First-principles data

LiLuO2 (R-3m) was studied in r2SCAN meta-GGA, where its calculated density equals 7.65 g/cm^3, its signed distance to the hull of all other phases (positive above) equals 76 meV per atom and its E$_{coh}$ equals 5.97 eV per atom.

Ca$_3$IrC (Immm, #71) was studied in r²SCAN+rVV10, where its calculated density equals 3.77 g/cm^3, its E$_{coh}$ equals 4.61 eV per atom and its DOS at the Fermi level equals 0.673 per eV per atom.

vacancy-ordered double perovskite Cs$_2$HfCl$_6$ was studied in r2SCAN meta-GGA, where its calculated density equals 3.78 g/cm^3, its signed distance to the hull of all other phases (positive above) equals -69 meV per atom and its E$_{coh}$ equals 4.07 eV per atom. Experimentally, Cs2HfCl6 (Fm-3m) has a density of 3.9 g/cm³ (single crystal).

Within r2SCAN meta-GGA, CsRb4F5 (I4/m) is found to have a calculated density of 4.05 g/cm^3, a signed distance to the hull of all other phases (positive above) of 6 meV per atom and an E$_{coh}$ of 3.67 eV per atom.

YAuTe2 (R-3m) was studied in r²SCAN+rVV10, where its calculated density equals 6.14 g/cm^3, its signed distance to the hull of all other phases (positive above) equals 170 meV per atom and its E$_{coh}$ equals 4.17 eV per atom.

Within r2SCAN meta-GGA, GaTeCl (Pnnm, #58) is found to have a calculated density of 4.29 g/cm^3, a signed distance to the hull of all other phases (positive above) of -51 meV per atom and an E$_{coh}$ of 2.99 eV per atom. In the lab, GaTeCl (phase not stated) shows a density of 4.17 g/cm³.

Pd$_2$Pb$_2$Ge (Cmc2$_1$, #36) was studied in r²SCAN+rVV10, where its calculated density equals 10.98 g/cm^3, its signed distance to the hull of all other phases (positive above) equals 34 meV per atom, its E$_{coh}$ equals 4.12 eV per atom and its DOS at the Fermi level equals 0.39 per eV per atom.

Within r2SCAN meta-GGA, SrRu$_2$Ge$_2$ (I4/mmm, #139) is found to have a calculated density of 7.50 g/cm^3, a signed distance to the hull of all other phases (positive above) of -101 meV per atom, an E$_{coh}$ of 4.98 eV per atom and a DOS at the Fermi level of 0.36 per eV per atom.

Within r2SCAN meta-GGA, BaPoO$_3$ (R-3, #148) is found to have a calculated density of 6.70 g/cm^3 and an E$_{coh}$ of 4.47 eV per atom.

Within r2SCAN meta-GGA, ordered Hf$_{0.5}$Ti$_{0.5}$O$_2$ (Cmm2, #35) is found to have a calculated density of 6.94 g/cm^3, a signed distance to the hull of all other phases (positive above) of 57 meV per atom and an E$_{coh}$ of 7.25 eV per atom. When Hf0.5Ti0.5O2 (Pbcn) is measured, the density is 7.21 g/cm³.

Within r2SCAN meta-GGA, Rb$_2$Pb$_2$O$_3$ (I2$_1$3, #199) is found to have a calculated density of 6.25 g/cm^3, a signed distance to the hull of all other phases (positive above) of -58 meV per atom and an E$_{coh}$ of 3.63 eV per atom.

BaTa$_2$O$_3$(AsO$_4$)$_2$ (R-3m, #166) was studied in r2SCAN meta-GGA, where its calculated density equals 5.51 g/cm^3, its signed distance to the hull of all other phases (positive above) equals -1 meV per atom and its E$_{coh}$ equals 5.87 eV per atom.